{"compound": "amorphous Ta₂O₅ with 4.7 OH per 100 Å² of surface", "system": "reaction [C5H7O2]* + Hf(NMe2)4 → NMe2* + [C5H7O2]Hf(NMe2)3* (Hf(NMe2)4 = tetrakis(dimethylamido)hafnium) at a full inhibitor layer of acetylacetone (enol) (bound by Hacac + OH* → C5H7O2* + H2O; 3.1 per nm²), less one molecule per cell,, surface cell area 1.27 nm², p = 10 Pa", "method": "transition-state theory on rev-vdW-DF2//r2SCAN+rVV10", "remark": "not checked against measurements; from a constrained structure, not a true saddle; one patch of a glass that a learned potential made; other bonds change too; the product can fall back, so it assumes a further step that takes 1 s; the slab has a lower form; with estimated vibrations", "common logarithm of the net per-site reaction rate in s⁻¹ at 150 °C, competition from other reactions ignored": -3.1, "common logarithm of the net per-site reaction rate in s⁻¹ at 250 °C, competition from other reactions ignored": -5.9, "common logarithm of the net per-site reaction rate in s⁻¹ at 350 °C, competition from other reactions ignored": -8.1}
{"compound": "bare Cu(111)", "system": "reaction Ti(NMe2)4 → Ti(NMe2)3* + NMe2* (Ti(NMe2)4 = tetrakis(dimethylamido)titanium), 0.88 nm² cell, gas at 10 Pa", "method": "transition-state theory on rev-vdW-DF2//r2SCAN+rVV10", "remark": "this method missed its lab check on sticking probabilities; crowded by its periodic images; the product can fall back, so it assumes a further step that takes 1 s", "common logarithm of the net per-site reaction rate in s⁻¹ at 150 °C, competition from other reactions ignored": -7.8, "common logarithm of the net per-site reaction rate in s⁻¹ at 250 °C, competition from other reactions ignored": -9.6, "common logarithm of the net per-site reaction rate in s⁻¹ at 350 °C, competition from other reactions ignored": -10.7, "common logarithm of the net per-site reaction rate in s⁻¹ at 450 °C, competition from other reactions ignored": -11.6}
{"compound": "bare TiN(100) surface", "system": "reaction ZnEt2 → ZnEt* + Et* (ZnEt2 = diethylzinc), surface cell area 1.16 nm², p = 10 Pa", "method": "transition-state theory on r2SCAN+rVV10", "remark": "this method missed its lab check on sticking probabilities; the product can fall back, so it assumes a further step that takes 1 s; with estimated vibrations", "common logarithm of the net per-site reaction rate in s⁻¹ at 150 °C, competition from other reactions ignored": -7.9, "common logarithm of the net per-site reaction rate in s⁻¹ at 250 °C, competition from other reactions ignored": -8.0, "common logarithm of the net per-site reaction rate in s⁻¹ at 350 °C, competition from other reactions ignored": -8.8, "common logarithm of the net per-site reaction rate in s⁻¹ at 450 °C, competition from other reactions ignored": -9.4}
{"compound": "a-Si₃N₄ with an areal density of 4.3 per nm² for NH₂ and 4.3 per nm² for NH", "system": "reaction N-H* + HfCpCl3 → N-HfCl3* + CpH (HfCpCl3 = trichloro(cyclopentadienyl)hafnium), surface cell area 1.16 nm², p = 10 Pa", "method": "transition-state theory on ωB97M-V//r2SCAN+rVV10", "remark": "r2SCAN+rVV10 missed its lab check on sticking probabilities; its edge-sharing tetrahedra may be unusually reactive; one patch of a glass that a learned potential made; the slab has a lower form; with estimated vibrations", "common logarithm of the net per-site reaction rate in s⁻¹ at 150 °C, competition from other reactions ignored": -11.2, "common logarithm of the net per-site reaction rate in s⁻¹ at 250 °C, competition from other reactions ignored": -7.9, "common logarithm of the net per-site reaction rate in s⁻¹ at 350 °C, competition from other reactions ignored": -7.2, "common logarithm of the net per-site reaction rate in s⁻¹ at 450 °C, competition from other reactions ignored": -6.7}